Computed values

Ga2TeS2 (I41md); r²SCAN+rVV10; magnetic moment 0.00 μB/atom
LiCu2SbS4 (I-42m); r2SCAN meta-GGA; magnetic moment 0.00 μB/atom
Mo3Nb4Ti (P4mm, #99); r2SCAN meta-GGA; magnetic moment 0.00 μB/atom
Cu3Au-type Ir3Ta; r2SCAN meta-GGA; magnetic moment 0.00 μB/atom
Ga2Mn (P4/mmm, #123); r2SCAN meta-GGA; magnetic moment 0.00 μB/atom
CdSe (P3221); r²SCAN+rVV10; magnetic moment 0.00 μB/atom
BaSr8Hg7S16 (P-1); HSEsol; magnetic moment 0.00 μB/atom
ordered Hf0.5Ti2.5N2 (C2/m, #12); r²SCAN+rVV10; magnetic moment 0.00 μB/atom
Ga4SnSb2Te (I-42m); r²SCAN+rVV10; magnetic moment 0.00 μB/atom
V3SiC2 (P6_3/mmc, #194); DFT (PBEsol); magnetic moment 0.00 μB/atom
Mo2TaTi2 (I4/mmm, #139); r2SCAN meta-GGA (remark: the magnetic order is undecided); magnetic moment 0.16 μB/atom
NbTa2S6 (C2/m, #12); r²SCAN+D4 (remark: the magnetic order is undecided); magnetic moment 0.00 μB/atom
Ir7Nb5 (Pmm2, #25); r2SCAN meta-GGA; magnetic moment 0.00 μB/atom
Nb3C2 (C2/m, #12); r2SCAN meta-GGA; magnetic moment 0.00 μB/atom
ordered Ba3Sn0.875Si0.125O5 (I-4m2, #119); HSE06 hybrid DFT; magnetic moment 0.00 μB/atom
Nb12GaBi3O36 (Cm, #8); r²SCANh; magnetic moment 0.00 μB/atom